Simulation summary

DD-PBE0 on HSE06 geometries gives the selenium-nitrogen pair (Se<sub>As</sub>–N<sub>As</sub>) in AsGa (charge 0, spin 1/2, about Cs symmetry, nucleus: Se with 4 Ga at 2.53 to 2.70 Å, part of the defect, 2.7 Å from the atom with the most spin) (remark: this charge is never the stable one; the cell is far too small for this state) an integrated spin magnetization in the atom's Voronoi volume of 0.016 electrons. DFT (PBEsol) predicts that the band of the rock of NH2 bonded to two Si (one mode per cell) at the reacting site before the step N-MoF5* + NH3 → N-MoF4(NH2)* + HF (earlier: MoF6 binds at N-H and loses F as HF; one surface proton had also moved) on (0001)-oriented β-Si<sub>3</sub>N<sub>4</sub> with 6.0 NH<sub>2</sub> and 6.0 NH surface species per nm² (1.5 nm² cell) (remark: not checked against measurements) has an infrared intensity per cell for polarization perpendicular to the surface of 4.6 km/mol. LAK on r2SCAN geometries gives an O atom (bonded to 3 Ga at 1.81 to 1.96 Å) in non-crystalline Ga-Zn oxide of metal composition Ga:Zn = 5:1 (defect-free, quenched sample 6) (remark: such values missed their lab check; a learned potential made the glass) a ¹⁷O QCC (C_Q) of 4.20 MHz. LDA on r2SCAN+rVV10 geometries predicts that a free-standing (111) film of 6 cation layers cut from polar orthorhombic (Pca21) ZrO2 (polar axis c, with 1 × (OH⁻ added on the positive face and H⁺ added on the negative face), doped with 1 Al for Zr and 1 interstitial H per 46 Å² cell, dopants in the outermost cation layer at the polarization's negative face) (remark: not checked against measurements; includes a lasting rearrangement of the host; sensitive to the arrangement of H) has a dopant-induced shift in the vacuum-level step ΔE<sub>vac</sub> (P+ surface minus P− surface) of -0.71 eV. r2SCAN molecular dynamics predicts that the recoil ejection of HfCl from the surface of amorphous HfO<sub>2</sub> surface with 6.7 nm⁻² OH, modified by OH→Cl replacement at 5.0 nm⁻² (kick along the outward normal to the group HfCl as a whole, which has 3 Hf-O and 2 Hf-Cl bonds to the surface and whose Hf lies 2.36 Å below the highest atom, 1.19 nm² cell at 0 K, one trajectory after a recoil of 13.25 eV, the departing fragment being the kicked atoms with any ligands that hung on them, less any that have broken away) (remark: may be off, as the trajectory didn't conserve energy well; a learned potential made the glass) has a force opposing the fragment's departure at 14.8 fs of 5.36 eV/Å, a force opposing the fragment's departure at 32.8 fs of 7.22 eV/Å, a force opposing the fragment's departure at 52.3 fs of 5.33 eV/Å, a force opposing the fragment's departure at 79.23 fs of 4.44 eV/Å, a force opposing the fragment's departure at 115.23 fs of 0.10 eV/Å and a force opposing the fragment's departure at 154.23 fs of 1.67 eV/Å. r2SCAN ΔSCF on r2SCAN+rVV10 geometries predicts that a Ru atom (bonded to 7 C, and to 2 Al and Ru of the surface) of intact adsorbed (2,4-dimethylpentadienyl)(ethylcyclopentadienyl)ruthenium on pristine RuAl(110) (coverage 1.00 per nm²) (remark: its lab check passed, but had no case like this; partly dissociated, with a bond stretched by over 18%; its calibration, in a metal, may not carry over; less sure for a transition metal in a compound) has a Ru 3d5/2 core-level binding energy relative to E<sub>F</sub> (calibrated against one experimental peak) of 279.86 eV. rev-vdW-DF2 gives the elementary step C<sub>2</sub>H<sub>5</sub>* → CH<sub>3</sub>* + CH<sub>2</sub>* on the Al-terminated D0₂₃-ZrAl<sub>3</sub>(110) slab a C–C distance at the transition state (breaking bond) of 2.30 Å, an imaginary frequency of the transition state (magnitude, rigid slab) of 469 1/cm, a Bader charge on the adsorbate in the transition state (net) of -1.28 e and a ZPE correction to the forward barrier of -0.13 eV. optB88-vdW//rev-vdW-DF2 gives MoCl<sub>5</sub>* on Si-terminated tetragonal MoSi<sub>2</sub>(112) with Cl* preadsorbed at 4.8 nm⁻² (1.24 nm² cell) (remark: the same calculation in rev-vdW-DF2 missed its lab check on clean surfaces; the surface itself rearranges; the layer rearranges into a higher form than its reference, and a lower one may exist; it may split as it lands; an adsorbed state may be short-lived) an adsorption energy difference from the bare surface (positive if weaker) of 2.11 eV. DD-PBE0 on HSE06 geometries gives a vacancy of Ge next to interstitial H in diamond-cubic Ge (Fd-3m) (at the measured lattice, charge 0, spin 1/2, about Cs symmetry, nucleus: Ge with 3 Ge at 2.46 to 2.48 Å and 1 H at 2.75 Å, with the most spin) (remark: probably depends on the cell's size; sensitive to the k-mesh; rough, as it's sensitive to the k-mesh; the isotropic part lacks core polarization) a ⁷³Ge Fermi contact hyperfine interaction of -133 MHz and an anisotropic ⁷³Ge hyperfine coupling constant b (A∥ = a + 2b) of -11.6 MHz. HSE06 hybrid DFT gives C on O's site next to F on O's site in alpha-Al2O3 (R-3c) (in its lowest form at each charge) (remark: the spin is unsure; the supercell may bias an open shell's anisotropy; its two charges lie on unlike sites or axes; not checked against measurements) a thermodynamic transition level ε(+1/0) relative to the valence band maximum at a hydrostatic volumetric strain of -1.5% of 3.081 eV, a thermodynamic transition level ε(+1/0) relative to the valence band maximum at a hydrostatic volumetric strain of +1.5% of 3.047 eV, a thermodynamic transition level ε(+1/0) relative to the valence band maximum under -2% biaxial strain in the (001) plane of 3.098 eV, a thermodynamic transition level ε(+1/0) relative to the valence band maximum under +2% biaxial strain in the (001) plane of 2.844 eV, a CTL (+1/0) from the valence band edge at -1% strain, [100] uniaxial loading, most favourable orientation of 3.058 eV and a CTL (+1/0) from the valence band edge at +1% strain, [100] uniaxial loading, most favourable orientation of 3.017 eV. rev-vdW-DF2//r2SCAN+rVV10 predicts that the reaction NH2* → NH* + H* (decomposition of an adsorbed fragment; the group's H moves to a surface C atom that is bonded to its site) at the two atoms of one dimer (C-NH2 and bare C) on otherwise H-passivated diamond(001)-2×1 (1.01 nm² cell) (remark: r2SCAN+rVV10 missed its lab check on barriers) has a forward barrier from the beginning of the reaction path of 1.39 eV and a reverse reaction barrier of 1.68 eV. optB88-vdW//rev-vdW-DF2 predicts that the reaction Si<sub>2</sub>H<sub>6</sub>* + F* → SiH<sub>3</sub>SiH<sub>2</sub>* + HF* on Si-terminated C54-TiSi<sub>2</sub>(111) precovered with 15.4 F per nm² (1.36 nm² cell) (remark: the same calculation in rev-vdW-DF2 missed its lab check on clean surfaces' barriers; the surface itself rearranges; the layer rearranges into a lower form than its reference; it may split as it lands; an adsorbed state may be short-lived; the layer has a lower arrangement that the search missed; may include a further rebuilding of the surface) has an activation energy E<sub>a</sub> (reference: reactants adsorbed separately) of 2.30 eV.